Calculated properties

Task: estimate the DFT-PBE result for ScInGa2O6 (R3) (+1.5% shear strain between [1-100] and [11-20]) (remark: doubtful).
Answer: reciprocal of the direction-averaged inverse hole effective mass 1.772 m_0

Q: What does DFT (LDA) give for Ge9Si (R3m) (remark: doubtful: the gap is so narrow that the bands may be inverted)?
A: The average electron effective mass is 0.02 m_0.

Task: estimate the DFT-PBEsol result for ZrC (P63mc) (-3% biaxial strain in the (0001) plane).
Answer: average electron effective mass 0.35 m_0

Q: What does r2SCAN+rVV10 give for CdO (Fm-3m) (remark: doubtful)?
A: The density of states within about 0.4 eV of the Fermi energy is 0.025 states/eV per atom.